DFT results

- Pd3PtGeSi3 (Pm, #6): GGA-PBE energy of mixing from Pt4GeSi3 and Pd4GeSi3 in the Pm structure -7.730 meV/atom